1. In-Zn-O in the amorphous phase (In:Zn at. ratio 2:1), O atom (neighbours Zn at 1.92 Å (which has 4 O), In at 2.04 Å (5 O), In at 2.09 Å (5 O); 3.88 Å from the defect) at an O vacancy holding one H (charge +1; as H on metal; the missing O was bonded to 3 In and 1 Zn; nearest metals Zn at 2.2 Å, In at 2.2 Å, In at 2.3 Å, In at 2.3 Å and Zn at 3.4 Å): LAK ΔSCF on r2SCAN geometries (remark: not checked against measurements; a learned potential made the glass; without the cell's charged background, about 0.2 eV higher per unit of positive charge) O 1s binding energy relative to the average for oxygen in the defect-free film -0.27 eV
2. amorphous multicomponent oxide with In, Ga and Zn cations in a mole ratio of 2:2:1, O atom (of a hydroxyl; neighbours Ga at 1.92 Å (which has 5 O), Zn at 2.00 Å (4 O); H at 0.995 Å; 1.0 Å from the defect) at interstitial H (charge +1; as a hydroxyl; nearest metals Ga at 2.3 Å, Zn at 2.5 Å, Zn at 2.9 Å, In at 3.0 Å and In at 3.1 Å): HSE06 ΔSCF on r2SCAN geometries (remark: a learned potential made the glass; without the cell's charged background, about 0.2 eV higher per unit of positive charge) O 1s binding energy relative to the average for oxygen in the defect-free film 1.48 eV
3. m-hafnium dioxide, substitutional Ti impurity at the Hf site complexed with interstitial O (Ti_Hf–O_i), charge +2, atom: O with 2 O at 1.46 to 1.49 Å, 1 Ti at 2.20 Å and 1 Hf at 2.70 Å, part of the defect: HSE06 ΔSCF on r2SCAN geometries (remark: such values missed their lab check) O 1s XPS chemical shift vs. the mean of all oxygen sites in the defect-free crystal 5.88 eV
4. non-crystalline HfO2 layer over a non-crystalline SiO2 underlayer, O atom (bonded to 2 Si at 1.64 to 1.81 Å and 1 Hf at 2.21 Å; 2.2 Å from the defect's centre; 1.8 Å into the amorphous SiO2 from the interface) at interstitial H (charge -1; 0.9 Å into the amorphous SiO2 from the interface) in a stack: HSE06 ΔSCF (remark: atoms' shifts narrowly missed their lab check; one small model of the interface; includes this model's interface dipole) oxygen 1s binding energy minus its average over the interior of the amorphous HfO2 lacking the defect 1.37 eV
5. amorphous In-Ga-Zn oxide (In:Ga:Zn = 1:1:4), O atom (of those within 4 Å) whose 1s level changes most at an O vacancy holding one H (charge -1; with two electrons trapped on metals): HSE06 ΔSCF on r2SCAN geometries (remark: not checked against measurements; a learned potential made the glass; without the cell's charged background, about 0.2 eV higher per unit of positive charge; most sites may ionize in a larger cell; some sites include a lasting rearrangement of the glass; most sites are probably less stable than at charge +1) ΔEB(O 1s) relative to the O average in the defect-free film (mean of 12 sites) -0.52 eV, lowest of 12 site-resolved oxygen 1s binding-energy shifts, with the oxygen mean in the defect-free film taken as zero -1.47 eV, shift in O 1s core-electron binding energy (ΔCEBE) from the O average of the film without defects, maximum of 12 sites 0.38 eV
6. 4H-SiC(0001) slab with one H atom bonded to each top-layer Si atom, O atom (in OH; bonded to H, and to Si of the surface; donating an H bond to N) of reacted N2O (split into N2 (with no bond to the surface) and OH (with H from the slab, on Si)), surface coverage 1.02 nm⁻²: r2SCAN ΔSCF on r2SCAN+rVV10 geometries (remark: not checked against measurements; other products may be lower) O 1s core-level shift (CLS) from the line of O bound to N in gas-phase N2O -4.63 eV, ΔBE_initial(O 1s) vs. O bonded to N in N2O(g) -2.38 eV, O 1s core-level shift minus its initial-state part, relative to O bonded to N in gas-phase N2O -2.25 eV
7. amorphous SiO2 with 4.1 Si-CH3 per nm², O atom (in C11H20O2; bonded to C, and to Si of the surface; accepting an H bond from O) of reacted 2,2,6,6-tetramethyl-3,5-heptanedione (enol) (turned into C12H23O2 (with CH3 from the slab, on Si)), coverage 0.34 per nm²: HSE06 ΔSCF on r2SCAN+rVV10 geometries (remark: not checked against measurements; one small patch, and a learned potential made the glass; other products may be lower) core-level O 1s binding-energy shift (relative to O bonded to C in gaseous Hthd) 0.16 eV
8. amorphous InGaZnO4, O atom (of a hydroxyl; neighbours Ga at 1.89 Å (which has 4 O), Zn at 2.14 Å (4 O), Zn at 2.43 Å (4 O); H at 0.980 Å; 0.98 Å from the defect) at interstitial H (charge -1; as a hydroxyl; nearest metals Ga at 2.3 Å, Ga at 2.4 Å, Ga at 2.7 Å, Zn at 2.7 Å and Zn at 2.7 Å): HSE06 ΔSCF on r2SCAN geometries (remark: a learned potential made the glass; the structure isn't a minimum in HSE06; it may ionize in a larger cell; metals trap two of the electrons, and in HSE06 such forms are almost never as stable as charge +1; includes a lasting rearrangement of the glass; without the cell's charged background, about 0.2 eV higher per unit of positive charge) O 1s binding energy relative to the average for oxygen in the defect-free film 1.49 eV
9. amorphous multicomponent oxide with In, Ga and Zn cations in a mole ratio of 2:1:1, O atom (neighbours Ga at 1.86 Å (which has 4 O), Ga at 1.97 Å (5 O), In at 2.11 Å (6 O); 2.4 Å from the defect) at an O vacancy (charge 0; the missing O was bonded to 2 Ga and 1 Zn; nearest metals Zn at 1.5 Å, Ga at 1.6 Å, Ga at 2.3 Å, Ga at 2.5 Å and Ga at 3.4 Å): LAK ΔSCF on r2SCAN geometries (remark: not checked against measurements; a learned potential made the glass) O 1s binding energy relative to the average for oxygen in the defect-free film 0.08 eV
10. periclase (magnesia), substitutional N impurity at the O site complexed with a missing O atom (N_O–V_O), charge -1, atom: O with 6 Mg at 2.06 to 2.15 Å, 3.0 Å from the defect: r2SCAN ΔSCF (remark: such values missed their lab check) binding-energy shift of the O 1s photoemission peak from its position in the defect-free material -0.64 eV, O 1s initial-state CLS vs. defect-free bulk -0.49 eV, final-state contribution to the O 1s core-level shift relative to the perfect crystal -0.15 eV
11. β-trisilicon tetranitride, substitutional Mg impurity at the Si site complexed with a substitutional O impurity at the N site (Mg_Si–O_N), charge -1, on the N site with 3 Si at 1.73 Å, atom: O with 2 Si at 1.68 to 1.69 Å and 1 Mg at 1.98 Å, part of the defect: PBEsol ΔSCF on r2SCAN geometries (remark: such values missed their lab check) ΔEB(O 1s) relative to O_N (q = +1) -1.88 eV
12. amorphous multicomponent oxide with In, Ga and Zn cations in a mole ratio of 10:1:1, O atom (neighbours Ga at 1.88 Å (which has 5 O), In at 2.18 Å (5 O), In at 2.31 Å (7 O); 2.91 Å from the defect) at an O vacancy holding two H (charge 0; as two H on metals; the missing O was bonded to 3 In and 1 Zn; nearest metals In at 2.1 Å, In at 2.2 Å, Zn at 2.3 Å, In at 3.1 Å and In at 3.2 Å): HSE06 ΔSCF on r2SCAN geometries (remark: not checked against measurements; a learned potential made the glass) O 1s binding energy relative to the average for oxygen in the defect-free film -0.73 eV
13. monoclinic HfO2(010) sandwiched between W(110) electrodes with 5.6 additional O atoms/nm², O atom (bonded to 4 Hf at 2.12 to 2.25 Å; 4.4 Å into the monoclinic HfO2(010) from the electrode's outer plane) in a stack: PBEsol ΔSCF on r2SCAN geometries (remark: atoms' shifts narrowly missed their lab check; one small model of the interface; the shift's zero is unsure by a few tenths of an eV) O 1s binding energy shift relative to the average in monoclinic HfO2(010) at 3 to 5.5 Å from the metal 0.36 eV, oxygen 1s chemical shift excluding final-state screening, referred to the average photoemission line in monoclinic-phase HfO2(010) between 3 and 5.5 Å from the metal 0.35 eV, screening-induced part of the O 1s BE shift (total minus initial-state) relative to the mean line 3 to 5.5 Å from the metal in monoclinic HfO2(010) 0.01 eV
14. amorphous In-Ga-Zn oxide (In:Ga:Zn = 5:1:6), O atom (of a hydroxyl; neighbours Zn at 2.08 Å (which has 4 O), Zn at 2.13 Å (5 O), Zn at 2.16 Å (5 O); H at 0.978 Å; 0.98 Å from the defect) at interstitial H (charge -1; as a hydroxyl; nearest metals Zn at 2.3 Å, Zn at 2.4 Å, Zn at 2.8 Å, Zn at 2.8 Å and In at 2.8 Å): HSE06 ΔSCF on r2SCAN geometries (remark: a learned potential made the glass; it may ionize in a larger cell; metals trap two of the electrons, and in HSE06 such forms are almost never as stable as charge +1; includes a lasting rearrangement of the glass; without the cell's charged background, about 0.2 eV higher per unit of positive charge) O 1s binding energy relative to the average for oxygen in the defect-free film 0.78 eV
15. Mo(110)/a-SiO2/Mo(110) stack with 1.8 extra O atoms per nm², O atom (bonded to 2 Si at 1.64 to 1.70 Å with an angle of 102°; 3.6 Å from the defect's centre; 3.2 Å into the amorphous SiO2 from the electrode's outer plane) at Cl on O's site (2.0 Å into the amorphous SiO2 from the electrode's outer plane) in a stack: PBEsol ΔSCF on r2SCAN geometries (remark: atoms' shifts narrowly missed their lab check; one small model of the interface; the stack has a lower, rebuilt form; includes a wider rearrangement of the stack; atoms move off their sites; a final state screened by an electron from the metal, up to 1 eV under the poorly screened one) ΔEB(O 1s) relative to the same atom in the defect-free system -1.12 eV, O 1s initial-state shift referenced to the same atom without the defect -0.49 eV, O 1s chemical shift due to final-state effects, relative to the same atom in the defect-free system -0.63 eV
16. Al2O3 on Al0.25Ga0.75N(0001), O atom (bonded to 3 Al at 1.75 to 1.83 Å; 2.4 Å from the defect's centre; 1.3 Å into the amorphous Al2O3 from the interface at the N face (000-1) of Al0.25Ga0.75N) at an O vacancy (charge 0; 2.9 Å into the amorphous Al2O3 from the interface at the N face (000-1) of Al0.25Ga0.75N) in a stack: HSE06 ΔSCF (remark: atoms' shifts narrowly missed their lab check; one small model of the interface; the glass has partly ordered) oxygen 1s binding energy minus its average over the interior of the amorphous Al2O3 lacking the defect 0.62 eV